DFT results

When orthorhombic NbScO3 in Pca21 is calculated with r²SCAN, the density is 5.39 g/cm³, the energy above competing phases is 11 meV/atom and the cohesive energy is 7.04 eV/atom.